Computed values

crystal	symmetry	method	long-wave birefringence by independent particles on HSE06's bands	long-wave refractive index by independent particles on HSE06's bands
Rb2KScF6	I4/m	HSE06 with independent particles, at long wavelengths	0.002	1.42
monoclinic TiSn₉O₂₀	C2/m, No. 12	HSE06 with independent particles, at long wavelengths	0.100	1.95
tetragonal LiCuO	I4/mmm, No. 139	HSE06 with independent particles, at long wavelengths	0.049	2.10
K2NaMoF6	Fm-3m	HSE06 with independent particles, at long wavelengths	0.000	1.45